Calculated properties

Task: estimate the DFT-HSE06 result for an Os dopant on a Ti site (Os_Ti) in rutile titania (space group P4_2/mnm, no. 136) (charge +2, spin 1, about C2h symmetry, nucleus: Ti with 6 O at 1.90 to 2.10 Å, 3.65 Å from the atom with the most spin, mean of 2 alike) (remark: hardly checked against measurements for such a metal).
Answer: isotropic ⁴⁷Ti hyperfine coupling a -1.59 MHz and axial ⁴⁷Ti hyperfine coupling b (A∥ = a + 2b) -0.28 MHz